First-principles data

Within DFT-r2SCAN, Sc2AgAu2Zn3 in P-4m2 is found to have an electronic DOS at the Fermi energy of 0.51 per eV per atom.

Cu$_{3}$Au$_{2}$Zn$_{2}$ in C2/m, No. 12 was studied in DFT-r2SCAN, where its electronic DOS at the Fermi energy equals 0.26 per eV per atom.

Ti$_{3}$ZnN in P6$_{3}$/mmc, No. 194 was studied in DFT-r2SCAN, where its electronic DOS at the Fermi energy equals 0.30 per eV per atom.

Within r2SCAN+rVV10, Sr$_{7}$Sb$_{3}$O$_{2}$ in I4/mmm, No. 139 is found to have an electronic DOS at the Fermi energy of 0.29 per eV per atom.

Within DFT-r2SCAN, SrCa$_{6}$Mg$_{5}$ in Cmmm, No. 65 is found to have an electronic DOS at the Fermi energy of 0.81 per eV per atom.

Within DFT-r2SCAN, FePd$_{4}$PtP in P4/mmm, No. 123 is found to have an electronic DOS at the Fermi energy of 0.27 per eV per atom.

Within DFT-r2SCAN, Pt$_{6}$Zn$_{8}$Al in R-3, No. 148 is found to have an electronic DOS at the Fermi energy of 0.36 per eV per atom.

VWFe in P4/nmm, No. 129 was studied in DFT-r2SCAN, where its electronic DOS at the Fermi energy equals 0.44 per eV per atom.

Within r2SCAN+rVV10, La$_{5}$Si$_{2}$As$_{2}$ in Cmce, No. 64 is found to have an electronic DOS at the Fermi energy of 0.74 per eV per atom.

Sc$_{6}$C$_{2}$NSe$_{3}$ in C2/m, No. 12 was studied in DFT-r2SCAN, where its electronic DOS at the Fermi energy equals 0.22 per eV per atom.

Zr$_{6}$As$_{2}$S in C2/m, No. 12 was studied in DFT-r2SCAN, where its electronic DOS at the Fermi energy equals 0.71 per eV per atom.

Within DFT-r2SCAN, MoRu$_{4}$Al$_{3}$ in P4/mmm, No. 123 is found to have an electronic DOS at the Fermi energy of 0.32 per eV per atom.

Within r2SCAN+U, CuRh$_{2}$O$_{4}$ in Fd-3m, No. 227 is found to have an electronic DOS at the Fermi energy of 0.72 per eV per atom.

Within DFT-r2SCAN, L12 FeNi3 in Pm-3m is found to have an electronic DOS at the Fermi energy of 0.61 per eV per atom.

Ca$_{2}$YPt in P4mm, No. 99 was studied in DFT-r2SCAN, where its electronic DOS at the Fermi energy equals 0.62 per eV per atom.

Sc5Ru6Si in Immm was studied in DFT-r2SCAN, where its electronic DOS at the Fermi energy equals 0.52 per eV per atom.

LaMo$_{6}$Te$_{8}$ in R-3, No. 148 was studied in r2SCAN+rVV10, where its electronic DOS at the Fermi energy equals 0.63 per eV per atom.

Within DFT-r2SCAN, Y6In2O in Fm-3m is found to have an electronic DOS at the Fermi energy of 0.69 per eV per atom.

Within DFT-r2SCAN, Y$_{5}$Se$_{4}$S in I4/mmm, No. 139 is found to have an electronic DOS at the Fermi energy of 0.48 per eV per atom.

Within DFT-r2SCAN, Ti$_{3}$TaIn$_{2}$ in P-3m1, No. 164 is found to have an electronic DOS at the Fermi energy of 0.71 per eV per atom.

Within DFT-r2SCAN, Sr$_{5}$YZn$_{6}$ in Cmmm, No. 65 is found to have an electronic DOS at the Fermi energy of 0.65 per eV per atom.

Within DFT-r2SCAN, TiMnCo$_{2}$Ir$_{2}$Ga$_{2}$ in P-4m2, No. 115 is found to have an electronic DOS at the Fermi energy of 0.21 per eV per atom.

Within DFT-r2SCAN, YNi$_{5}$P$_{2}$ in Immm, No. 71 is found to have an electronic DOS at the Fermi energy of 0.72 per eV per atom.

Mg12ZnIn3 in P4/mmm was studied in DFT-r2SCAN, where its electronic DOS at the Fermi energy equals 0.35 per eV per atom.